According to ωB97X-D3(BJ), gaseous Hf(tBu)Cl3⁺ (doublet, cation of: (tert-butyl)trichlorohafnium) has a centre-to-ligand Hf–C distance of 2.368 angstrom, a shortest central atom–ligand distance d(Hf–Cl) of 2.285 angstrom, a center-to-ligand d_max(Hf–Cl) of 2.296 angstrom, a smallest C–Hf–Cl bond angle of 103 degrees, a θ_max(C–Hf–Cl) of 118 degrees and a θ_min(Cl–Hf–Cl) of 109 degrees. According to ωB97X-D3(BJ), the gas-phase reaction HfCp2Cl2 + Si(OH)2(OSiH3)2 → Hf(OSi(OH)(OSiH3)2)CpCl2 + CpH (second reactant: a molecular model of a geminal silanol; surface modeled: silica) has a d(Hf-C) for the reacting bond of reactant 1 of 2.48 angstrom, a BO_Mayer(Hf–C) of the reacting bond in reactant 1 of 1.80, a Hf Hirshfeld charge (first reactant) of 0.51 e, a second reactant's reacting H–O bond length of 0.96 angstrom and a H–O Mayer bond order in the second reactant (reacting bond) of 0.93. According to ωB97X-D3(BJ), the gas-phase reaction HfCp2Cl2 + Si(OH)(NH2)3 → Hf(OSi(NH2)3)CpCl2 + CpH (second reactant: a molecular model of a silanol on nitride; surface modeled: silicon nitride) has a d(Hf-C) for the reacting bond of reactant 1 of 2.48 angstrom, a BO_Mayer(Hf–C) of the reacting bond in reactant 1 of 1.80, a Hf Hirshfeld charge (first reactant) of 0.51 e, a second reactant's reacting H–O bond length of 0.96 angstrom and a H–O Mayer bond order in the second reactant (reacting bond) of 0.94. At the ωB97X-D3(BJ) level, the gas-phase reaction HfCpCl3 + Si(OCH3)(OSiH3)3 → Hf(OSi(OSiH3)3)Cl3 + cyclo[CH(CH3)CHCHCHCH] (second reactant: a molecular model of a methoxy group; surface modeled: silica) shows a d(Hf-C) for the reacting bond of reactant 1 of 2.47 angstrom, a BO_Mayer(Hf–C) of the reacting bond in reactant 1 of 1.82, a Hf Hirshfeld charge (first reactant) of 0.56 e, a second reactant's reacting C–O bond length of 1.42 angstrom, a C–O Mayer bond order in the second reactant (reacting bond) of 0.87 and a q(C) (Hirshfeld, second reactant) of -0.02 e. According to ωB97X-D3(BJ), the reactant complex of the gas-phase reaction Hf(N(CH3)2)3Cp + C6H5OH → Hf(OC6H5)(N(CH3)2)3 + CpH (singlet; second reactant: a molecular model of a phenolic hydroxyl; surface modeled: an oxidised carbon mask, or a resist) has a Hf–C distance (bond broken in the reaction) of 2.51 angstrom, a Hf-C Mayer bond order (bond broken by the reaction) of 1.71, a H–O distance (bond broken in the reaction) of 0.99 angstrom, a H-O Mayer bond order (bond broken by the reaction) of 0.91, a Hf–O separation for the bond created by the reaction of 3.95 angstrom and a Hf–O Mayer BO (bond made in the reaction) of 0.02. According to ωB97X-D3(BJ), an intermediate of the gas-phase reaction Hf(CH3O)3Cp + Si(NH2)4 → Hf(CH3O)3(NH2) + Si(NH2)3(cyclo[CHCHCHCHCH]) (singlet, with both the old and the new bonds; second reactant: a molecular model of an amino group; surface modeled: silicon nitride) has a Hf–C distance (bond broken in the reaction) of 2.98 angstrom, a Hf-C Mayer bond order (bond broken by the reaction) of 0.29, a Si–N distance (bond broken in the reaction) of 1.96 angstrom, a Si-N Mayer bond order (bond broken by the reaction) of 0.76, a Hf–N separation for the bond created by the reaction of 2.26 angstrom and a Hf–N Mayer BO (bond made in the reaction) of 0.59. According to ωB97X-D3(BJ), the gas-phase reaction HfCp2Cl2 + HOSiH2OSiH2OH → Hf(OSiH2OSiH2OH)CpCl2 + CpH (second reactant: a molecular model of a pair of neighbouring silanols; surface modeled: silica) has a d(Hf-C) for the reacting bond of reactant 1 of 2.48 angstrom, a BO_Mayer(Hf–C) of the reacting bond in reactant 1 of 1.80, a Hf Hirshfeld charge (first reactant) of 0.51 e, a second reactant's reacting H–O bond length of 0.97 angstrom and a H–O Mayer bond order in the second reactant (reacting bond) of 0.93. At the ωB97X-D3(BJ) level, the reactant complex of the gas-phase reaction Hf(CH3O)3Cp + SiF(OH)(OSiH3)2 → Hf(OSiF(OSiH3)2)(CH3O)3 + CpH (singlet; second reactant: a molecular model of a silanol beside a fluoride; surface modeled: silica) shows a Hf–C distance (bond broken in the reaction) of 2.48 angstrom, a Hf-C Mayer bond order (bond broken by the reaction) of 1.78, a H–O distance (bond broken in the reaction) of 0.99 angstrom, a H-O Mayer bond order (bond broken by the reaction) of 0.86, a Hf–O separation for the bond created by the reaction of 3.55 angstrom and a Hf–O Mayer BO (bond made in the reaction) of 0.06. At the ωB97X-D3(BJ) level, the reactant complex of the gas-phase reaction Hf(CH3O)3Cp + Si(OH)2(OSiH3)2 → Hf(OSi(OH)(OSiH3)2)(CH3O)3 + CpH (singlet; second reactant: a molecular model of a geminal silanol; surface modeled: silica) shows a Hf–C distance (bond broken in the reaction) of 2.51 angstrom, a Hf-C Mayer bond order (bond broken by the reaction) of 1.68, a H–O distance (bond broken in the reaction) of 0.98 angstrom, a H-O Mayer bond order (bond broken by the reaction) of 0.85, a Hf–O separation for the bond created by the reaction of 2.38 angstrom and a Hf–O Mayer BO (bond made in the reaction) of 0.35. According to ωB97X-D3(BJ), the transition state of the gas-phase reaction Hf(MeCp)2(CH3)2 + Si(NH2)4 → Hf(NHSi(NH2)3)(MeCp)(CH3)2 + MeCpH (singlet path; second reactant: a molecular model of an amino group; surface modeled: silicon nitride; MeCpH: 1-methylcyclopentadiene) (remark: another of the model's groups binds in the highest saddle, which may lie too low) has a bond-breaking Hf···C distance of 3.12 angstrom, a bond order (Mayer) of the Hf–C bond undergoing cleavage of 0.43, a bond-breaking H···N distance of 1.35 angstrom, a bond order (Mayer) of the H–N bond undergoing cleavage of 0.34, a Hf-N distance (forming bond) of 2.25 angstrom and a Mayer bond order of the developing hafnium–nitrogen bond of 0.61. At the ωB97X-D3(BJ) level, gaseous HfMeF2⁺ (singlet, cation of: difluoro(methyl)hafnium) shows an internuclear separation R(Hf–C) of 2.135 angstrom, a centre-to-ligand Hf–F distance of 1.849 angstrom, a C–Hf–F angle of 104 degrees and a ∠F–Hf–F of 110 degrees. At the ωB97X-D3(BJ) level, gaseous HfMeCl⁻ (doublet, anion of: chloro(methyl)hafnium) shows an internuclear separation R(Hf–C) of 2.251 angstrom, an internuclear separation R(Hf–Cl) of 2.441 angstrom and a C–Hf–Cl angle of 152 degrees. According to ωB97X-D3(BJ), the gas-phase reaction Hf(CH3O)3Cp + Si(OH)2(OSiH3)2 → Hf(OSi(OH)(OSiH3)2)(CH3O)3 + CpH (second reactant: a molecular model of a geminal silanol; surface modeled: silica) has a d(Hf-C) for the reacting bond of reactant 1 of 2.51 angstrom, a BO_Mayer(Hf–C) of the reacting bond in reactant 1 of 1.56, a Hf Hirshfeld charge (first reactant) of 0.73 e, a second reactant's reacting H–O bond length of 0.96 angstrom and a H–O Mayer bond order in the second reactant (reacting bond) of 0.93. According to ωB97X-D3(BJ), the gas-phase reaction Hf(CH3O)(MeCp)2(CH3) + SiH3NHSiH3 → Hf(N(SiH3)2)(CH3O)(MeCp)2 + CH4 (second reactant: a molecular model of an imide bridge; surface modeled: silicon nitride) has a d(Hf-C) for the reacting bond of reactant 1 of 2.27 angstrom, a BO_Mayer(Hf–C) of the reacting bond in reactant 1 of 1.07, a Hf Hirshfeld charge (first reactant) of 0.56 e, a second reactant's reacting H–N bond length of 1.01 angstrom and a H–N Mayer bond order in the second reactant (reacting bond) of 0.91. According to ωB97X-D3(BJ), gaseous Hf(CH2Ph)Cl3 (name: (benzyl)trichlorohafnium) has a centre-to-ligand Hf–C distance of 2.222 angstrom, a shortest central atom–ligand distance d(Hf–Cl) of 2.331 angstrom, a center-to-ligand d_max(Hf–Cl) of 2.359 angstrom, a smallest C–Hf–Cl bond angle of 101 degrees, a θ_max(C–Hf–Cl) of 125 degrees and a θ_min(Cl–Hf–Cl) of 104 degrees. According to ωB97X-D3(BJ), the gas-phase reaction Hf(N(CH3)2)3Cp + Si(NH2)4 → Hf(NHSi(NH2)3)(N(CH3)2)3 + CpH (second reactant: a molecular model of an amino group; surface modeled: silicon nitride) has a d(Hf-C) for the reacting bond of reactant 1 of 2.51 angstrom, a BO_Mayer(Hf–C) of the reacting bond in reactant 1 of 1.60, a Hf Hirshfeld charge (first reactant) of 0.63 e, a second reactant's reacting H–N bond length of 1.01 angstrom and a H–N Mayer bond order in the second reactant (reacting bond) of 0.95.